With optPBE-vdW, we obtain for NbZrHfTe6 in P3m1, #156 a density of states N(E) averaged over approximately EF ± 0.2 eV of 0.480 states/eV per atom.